First-principles data

* Mo4S3Se5 (P3m1), P3m1 order with 10% unlike pairs: PET-MAD-S 1.6+D3(BJ) (machine-learned potential) E_rel (reference: P3m1 ordering, 15% unlike pairs) 0.073 meV atom⁻¹